Calculated properties

Crystal	Symmetry	Case	Method	Remark	Result
ZrNi₂Ga	-	(110)-oriented film, approximately 8 Å thick, with Ge on the outermost Ga sites	r2SCAN meta-GGA	-	density of states within about 0.2 eV of the Fermi level 0.634 states/eV per atom
tetragonal CrCo₅Ga₄ (110)	P4/mmm	thickness t = 8.0 Å	HSE06 hybrid DFT	-	magnetic moment 0.89 μB per atom
Rb2PdF3Cl	Amm2	-	DFT (PBEsol)	doubtful	hole mass (harmonic mean over directions) 1.979 m_e
triclinic NbSe₂IBr	P1̄	-	MACE-MPA-0+D3(BJ) (machine-learned potential)	-	bulk modulus 35 GPa
Ti4Ga5Sn	P4/m	Ge substituting for Ga (next to 5 Ga, 1 Sn and 6 Ti), 1 in 15	r²SCAN+SOC	-	density of states within about 0.4 eV of the Fermi level 0.484 states/eV per atom
rhombohedral Mg₂Cd₃S₃Te₂	R3m	-	r2SCAN meta-GGA	-	electron effective mass 0.19 electron masses
hexagonal Ba₃RhC₃N₃	P6₃/m	B-on-C substitution, 1 in every 12 substituted	HSE06 hybrid DFT	doubtful: it includes the strain energy of another functional's geometry	substitution energy -0.37 eV
monoclinic Hf₂TiC₂	C2/m	-	DFT (PBEsol)	-	formation energy -0.82 eV per atom
La2Pt3NiIn2	P3m1	neutral In-on-Ni antisite, 32-atom cell, from the pure elements	DFT (PBEsol)	doubtful	formation energy 0.09 eV
rhombohedral PdNi₃Se₆	R3	neutral Se-site vacancy (site 2 of 2), 30-atom supercell, referenced to the pure elements	BEEF-vdW	doubtful: it includes the strain energy of another functional's geometry	formation energy 0.77 eV
tetragonal SrRh₂Sn₂ (101)	I4/mmm	thickness t = 4.1 Å	DFT-LDA	doubtful: it includes the strain energy of another functional's geometry	surface energy 1.39 J/m²
monoclinic ScSbS₃	P2₁/m	atomically thin sheet, layer number N = 1	HSE06+D3(BJ)	-	calculated band gap 1.49 eV
monoclinic K₂BeO₂	P2₁/c	N-on-O substitution (next to 1 Be), 1 in every 16 substituted	DD-RSH-CAM	-	calculated gap between filled and empty levels 5.521 eV; net spin moment of the cell 1 μB; largest spin moment on one atom 0.573 μB
monoclinic Tl₂ZrBr₆ (110)	C2/m	thickness t = 11.9 Å	DFT (PBEsol)	doubtful: the cells may differ in a second way, such as a distortion that only some of them made, so their differences needn't come from the stated change	electron affinity 4.08 eV
tetragonal Zn₄Se₂STe	I4̄2m	-	PBEsol+D3(BJ)+U	doubtful: it includes the strain energy of another functional's geometry	energy of mixing from Zn4Se3Te and Zn4S3Te in the I-42m structure -3.392 meV/atom
rhombohedral CdZn₄S₂Te₃	R3m	-	PBEsol+D3(BJ)	-	hole mass (harmonic mean over directions) 0.220 m_e